surface reaction cyclo[CCHCHCHCH](a) → CHCHCHCHC(a) on the Ru(0001) facet by RPBE//rev-vdW-DF2 → activation barrier relative to the adsorbed reactant 0.61 eV
CHCHCCHCHC* dissociation into CHCCHCHC* and CH* on Ni(111) by r2SCAN+rVV10//rev-vdW-DF2 (remark: the same calculation in rev-vdW-DF2 missed its lab check; the barrier may be too low, as DFT didn't follow the whole path) → activation barrier relative to the adsorbed reactant 0.95 eV
CH2C* decomposition to CHC* + H* over Mo/N-terminated β-Mo2N(001) by RPBE//rev-vdW-DF2 (remark: the program warned about an electronic state) → activation barrier relative to the adsorbed reactant 0.90 eV
decomposition of surface-bound IrF5 to surface-bound IrF4 and fluorine adatom on Ir(211) by RPBE//rev-vdW-DF2 → activation barrier relative to the adsorbed reactant 0.16 eV
elementary step *SiOC(CH3)(CHC(CH3)(O)) → *acac + *Si over Cu(111), acac: acetylacetonate by rev-vdW-DF2 (remark: this method missed its lab check) → activation barrier relative to the adsorbed reactant 0.76 eV
reaction AlCpCl* → AlCl* + (Cp)* on Al-terminated Al3Ta(110) by RPBE//rev-vdW-DF2 → activation barrier relative to the adsorbed reactant 0.72 eV
the reaction MoO(OH)* → MoO* + OH* on Mo/Si-terminated tetragonal MoSi2(110) by RPBE//rev-vdW-DF2 → activation barrier relative to the adsorbed reactant 1.73 eV
the reaction CH2* → CH* + H* on Si-terminated MnP-type RhSi(011) (axes b < a < c) by rev-vdW-DF2 (remark: this method missed its lab check) → activation barrier relative to the adsorbed reactant 1.33 eV
CH3Br(a) → CH3(a) + Br(a) on the Si-terminated (10-12) face of TaSi2 by rev-vdW-DF2 (remark: this method missed its lab check) → activation barrier relative to the adsorbed reactant 0.84 eV, TS energy vs. gas-phase reactant 0.40 eV
decomposition of surface-bound HCO to surface-bound CH and oxygen adatom on Rh(111) by RPBE//rev-vdW-DF2 → activation barrier relative to the adsorbed reactant 1.38 eV
the reaction Al(CH3CH(CH2)CH3)2I* → Al(CH3CH(CH2)CH3)2* + I* on Al-terminated γ-TiAl(110) by optB88-vdW//rev-vdW-DF2 (remark: the same calculation in rev-vdW-DF2 missed its lab check; only an estimate, as no saddle converged) → activation barrier relative to the adsorbed reactant 0.04 eV, TS energy vs. gas-phase reactant -1.55 eV
the reaction Mo(CO)6* → Mo(CO)5* + CO* on Mo(110) precovered with 11.4 H per nm², 1.75 nm² cell by r2SCAN+rVV10//rev-vdW-DF2 (remark: the same calculation in rev-vdW-DF2 missed its lab check on clean surfaces' barriers; the top lies below the separated reactants or products) → activation barrier relative to the adsorbed reactant -0.02 eV, TS energy vs. gas-phase reactant -4.33 eV, ΔE_TS relative to the clean surface (gas-phase reference for both) 0.82 eV